Simulation summary

- trigonal Ho2CF2 (space group P-3m1, trigonal): BSE on r2SCAN C K-edge linear dichroism 1.68 Mb, E_CBM − E_peak for the first C K-edge XANES peak (BSE) -2.6 eV
- Sr3La(CN2)2F5 (space group Cm): BSE on r2SCAN C K-edge linear dichroism 14.20 Mb, E_CBM − E_peak for the first C K-edge XANES peak (BSE) 3.2 eV
- monoclinic RbCOF3 (space group P21/c, monoclinic): BSE on r2SCAN C K-edge linear dichroism 24.30 Mb, E_CBM − E_peak for the first C K-edge XANES peak (BSE) 4.6 eV
- trigonal Pr2CF2 (space group P-3m1, trigonal): BSE on r2SCAN C K-edge linear dichroism 1.37 Mb, E_CBM − E_peak for the first C K-edge XANES peak (BSE) -2.4 eV
- orthorhombic CIF3 (space group Cmce, orthorhombic): BSE on r2SCAN C K-edge linear dichroism 12.40 Mb, E_CBM − E_peak for the first C K-edge XANES peak (BSE) 5.3 eV
- trigonal K2PtC2 (space group P-3m1, trigonal): BSE on r2SCAN C K-edge linear dichroism 4.30 Mb, E_CBM − E_peak for the first C K-edge XANES peak (BSE) 0.6 eV
- rhombohedral MgSn(CO3)2 (space group R-3, rhombohedral): BSE on r2SCAN C K-edge linear dichroism 26.10 Mb, E_CBM − E_peak for the first C K-edge XANES peak (BSE) 4.8 eV